Simulation summary

When an ordered monolayer of the thiol C11H25NS (R-SH → RS* + ½ H2, R = 11-aminoundecyl) on bare Al(111) (3.63 molecules per nm², 1 per cell) is calculated with optB88-vdW on rev-vdW-DF2 geometries (remark: not checked against measurements; noisy by about 0.05 eV), the φ (uncoated substrate) is 4.23 eV.